Simulation summary

When the WFe2Al(1 1 0) surface (P4/mmm) (4.0 Å film) is calculated with HSE06, the magnetization M is 1.19 μB/atom. When AlGaTe5 (I-4) is calculated with PBEsol, the static relative permittivity is 23.1. When Cs4Pd2Te3Se (Pm) is calculated with PBEsol, the static relative permittivity is 11.2. We ran PBEsol on HgPbTe2 (P4/mmm) and found that its cell volume per atom is 30.4 Å^3/atom. We ran MACE-MPA-0 (machine-learned potential) on the (111) surface of NiCd3 (Pm-3m) (4.7 Å film) and found that its surface energy γ is 0.48 J/m2. When Cs2PdH2 (Pnnm) is calculated with r2SCAN+SOC (remark: doubtful), the average electron effective mass is 0.96 m_0. When a Lu(Mn) center in τ-MnAl (1 in 16) is calculated with r²SCAN, the lattice parameter a is 2.748 Å, the c lattice constant is 3.721 Å, the average nearest-neighbor distance at the 12-coordinate dopant site is 2.823 Å and the atomic volume change ΔΩ/Ω_0 is 4.805 %. We ran r²SCAN on the Yb3Co(1 0 0) surface (Pnma) (14.3 Å film) and found that its work function is 2.84 eV.